Y2FeGa6 in Fm-3m, (111) surface, 19.8 Å film by PET-OMat-S (machine-learned potential) → γ_surf 1.0 J/m2
rhombohedral Sc4HfAl2 (10-11) in R-3m, 12.3 Å thick by PET-OMAD-S (machine-learned potential) → γ_surf 1.5 J/m2
orthorhombic BaSr2RhO5 (010) in Immm, 8.9 Å thick by DFT-r2SCAN → γ_surf 1.5 J/m2
orthorhombic Nb5Cr (010) in Cmmm, 6.7 Å thick by HSE12s (remark: doubtful: it includes the strain energy of another functional's geometry) → γ_surf 2.3 J/m2
tetragonal Sr5MgIn4 (110) in P4/mmm, 11.4 Å thick by DFT-PBEsol → γ_surf 0.6 J/m2
orthorhombic CoNi2 (001) in Immm, 11.0 Å thick by HISS (remark: doubtful: it includes the strain energy of another functional's geometry) → γ_surf 1.6 J/m2
orthorhombic Cs3NaTe4 (010) in Immm, 9.7 Å thick by WC (remark: doubtful: it includes the strain energy of another functional's geometry) → γ_surf 0.3 J/m2
tetragonal Np (100) in P4/nmm, 6.8 Å thick by DFT-PBEsol → γ_surf 2.2 J/m2
cubic NbCoNiAl (110) in F-43m, 6.3 Å thick by DFT-r2SCAN → γ_surf 2.2 J/m2
tetragonal MoIr2Al (110) in P4/mmm, 6.0 Å thick by DFT-HSE06 (remark: doubtful: it includes the strain energy of another functional's geometry) → γ_surf 3.2 J/m2
Ba2Rh in P42/mnm, (101) surface, 7.7 Å film by DFT-r2SCAN → γ_surf 0.4 J/m2
monoclinic Pd6ZnIn5 (010) in C2/m, 13.7 Å thick by HISS (remark: doubtful: it includes the strain energy of another functional's geometry) → γ_surf 1.0 J/m2
TiMo2 in I4/mmm, (110) surface, 4.4 Å film by r2SCAN+SOC → γ_surf 2.7 J/m2
orthorhombic KLi2Sb (100) in Pmmn, 14.2 Å thick by DFT-PBEsol → γ_surf 0.5 J/m2
SrLaAg2Ge2 in P-3m1, (11-20) surface, 9.1 Å film by PET-OMAD-S (machine-learned potential) → γ_surf 1.0 J/m2
tetragonal Ru2CoAl2 (001) in I4/mmm, 21.1 Å thick by DFT (LDA) → γ_surf 1.4 J/m2
α-MoB2 in P6/mmm, (11-20) surface, 7.5 Å film by DFT-PBEsol → γ_surf 2.6 J/m2
orthorhombic Ti4Al (100) in Imma, 8.8 Å thick by DFT-r2SCAN → γ_surf 2.1 J/m2
hexagonal CuSe2 (10-10) in P6_3/mmc, 9.8 Å thick by r2SCAN+rVV10 → γ_surf 0.4 J/m2
rhombohedral PbSnTe2 (11-20) in R-3m, 11.2 Å thick by DFT-PBEsol → γ_surf 0.4 J/m2
rhombohedral RuRh4 (10-11) in R-3m, 6.9 Å thick by PET-OMat-S (machine-learned potential) → γ_surf 2.5 J/m2
ScHf4Rh5 in P4/mmm, (110) surface, 6.9 Å film by DFT (LDA) (remark: doubtful: it includes the strain energy of another functional's geometry) → γ_surf 2.0 J/m2
tetragonal SrRhPdP2 (100) in I-4m2, 6.2 Å thick by MACE-MPA-0 (machine-learned potential) → γ_surf 0.8 J/m2
monoclinic Sr3Si2As4 (001) in C2/c, 12.4 Å thick by DFT (LDA) (remark: doubtful: it includes the strain energy of another functional's geometry) → γ_surf 0.6 J/m2
CrRh2 in I4/mmm, (110) surface, 9.4 Å film by DFT-r2SCAN → γ_surf 2.6 J/m2
hexagonal SrAuP (11-20) in P6_3/mmc, 4.3 Å thick by DFT-PBEsol → γ_surf 0.9 J/m2
rhombohedral Pd2NiGe4 (10-11) in R-3m, 9.9 Å thick by DFT-r2SCAN → γ_surf 0.8 J/m2
trigonal Cd3HgS2Te2 (11-20) in P3m1, 10.9 Å thick by DFT-HSE06 → γ_surf 0.1 J/m2
hexagonal Hf2AlB6 (10-10) in P6/mmm, 13.9 Å thick by DFT-PBEsol → γ_surf 3.6 J/m2
rhombohedral Hg3ZnTe4 (11-20) in R3m, 6.8 Å thick by N12 (remark: doubtful: it includes the strain energy of another functional's geometry) → γ_surf 0.1 J/m2
Ti3Ge in Cmcm, (001) surface, 9.1 Å film by MACE-MPA-0 (machine-learned potential) → γ_surf 1.7 J/m2
tetragonal Ag3Cu4 (100) in I4/mmm, 5.7 Å thick by MACE-MPA-0 (machine-learned potential) → γ_surf 1.1 J/m2